SnSTe (space group Pm, No. 6) (63% unlike-species pairs, Pm ordering) was studied in hybrid DFT (HSE06) (remark: doubtful: it includes the strain energy of another functional's geometry), where its relative energy E_rel (reference: Aem2 ordering) equals -62.00 meV atom⁻¹.